{"compound": "a-InGaZnO4", "system": "O atom (bonded to 2 In, 1 Ga and 1 Zn; 3.63 Å from the defect) at an O vacancy (charge +2; the missing O was bonded to 3 In and 1 Zn; nearest metals In at 2.2 Å, In at 2.4 Å, Zn at 2.5 Å, In at 2.5 Å and Zn at 3.1 Å)", "method": "HSE06 on r2SCAN geometries", "remark": "such values missed their lab check; a learned potential made the glass", "nuclear quadrupole coupling constant C_Q of ¹⁷O [MHz]": -3.06}